{"compound": "Nb2SnB", "space_group": "P63/mmc", "method": "r2SCAN", "particle elongation (Gibbs–Wulff construction)": 1.09, "flatness of the Wulff polyhedron": 1, "fraction of the Wulff shape covered by the predominant {hkl} family [%]": 41, "area-weighted mean surface energy from the Wulff construction [J/m^2]": 1.97, "formation energy ΔEf for a 5 nm crystallite [eV per atom]": -0.224, "degree of sphericity of the equilibrium crystal habit": 0.95}